First-principles data

We ran AM05 on Mo replacing Mn (Mo_Mn) in MnAu2 in No. 62 (1/8 substitution) and found that its density of states within about 0.4 eV of the Fermi level is 0.557 states/eV per atom, its spin polarisation near the Fermi level is 5.46 %, its net spin moment of the cell is 1.919 μB and its largest spin moment on one atom is 3.854 μB. When the (010) facet of SrYAgSTe2 in No. 63 (slab thickness = 7.1 Å) is calculated with HISS, the theoretical band gap is 2.04 eV. When a thin film exposing the (110) face of PtAuGa2 (roughly 9 angstroms thick, using the ordered phase's crystallographic axes, outermost gallium atoms replaced by indium) is calculated with GGA-PBEsol (remark: doubtful), the density of states within about 0.2 eV of the Fermi level is 0.491 states/eV per atom. When VCo2NiSi5 in No. 156 is calculated with r²SCAN, the density of states within about 0.2 eV of the Fermi level is 0.228 states/eV per atom.